Crystal & Symmetry & Theory & ρ$_{calc}$ [g/cm³] & Signed distance to the hull of all other phases (positive above) [meV per atom] & Crystal binding energy relative to isolated atoms [eV per atom] \\
\hline
Hg$_{3}$Cd$_{4}$Te$_{6}$I$_{2}$ & Cm & r²SCAN+rVV10 & 6.45 & 30 & 2.08 \\